Computed values

According to rev-vdW-DF2, the band of the symmetric C-H stretch of CH3 bonded to Si (one mode per cell) at the reacting site after the step SiH3CH3(g) → SiH2CH3* + H* (at the two atoms of one dimer (bare Ge and bare Ge)) on otherwise H-passivated Si(001)-(2×1) surface (2.4 nm² supercell) (remark: the product may have lower forms) has a harmonic wavenumber of 2935 cm-1.